Computed values

Crystal  Symmetry  Method  Result
Sr2Ru2Si2B  C2/m  r²SCAN  volume 20.4 Å³/atom
NaLaPd2In4  Amm2  r²SCAN  theoretical band gap 0.00 eV
Ta3VIr4  #10  r²SCAN  mean Bader charge (Ta) 1.35 e; mean Bader charge (V) 1.08 e; mean Bader charge (Ir) -1.29 e
Lu6Si4O17  P2/c  r²SCAN  elastic constant (C46) 9.3 GPa
WFe2B  #63  r²SCAN  largest spin moment within a sphere 2.03 μB; best other order less best altermagnet -30 meV per magnetic atom
NaAmP2S6  #2  HSE06  theoretical band gap 1.71 eV
Ge3Si  #115  r²SCAN  formation energy 0.01 eV/atom
Rb2BaMo2O8  R-3m  r2SCAN shifted to the HSE06 gap  refractive index at long wavelengths 1.83; electronic permittivity 3.36; refractive index at 589 nm 1.87; birefringence at long wavelengths 0.007; birefringence at 589 nm 0.009; Abbe number 36
B2 CaCd  Pm-3m  r²SCAN  unscreened plasma energy of free electrons 6.47 eV; lowest plasmon 8.65 eV; sunlight absorbed by an opaque piece 30 %; daylight through a 10 nm film 38 %; mean interband ε2 from 800 to 2500 nm 3.3
YPd2P2  #139  r²SCAN  colour CIELAB (L*) 73; colour CIELAB (a*) 0.00; colour CIELAB (b*) 1; colour CIELAB (C*) 1
Rb2AgPSe4  #2  r2SCAN+rVV10  theoretical band gap 1.71 eV
Pb3Fe2F12  #2  r2SCAN+U  mean Bader basin volume (Pb) 20.8 Å³; mean Bader basin volume (Fe) 7.2 Å³; mean Bader basin volume (F) 13.6 Å³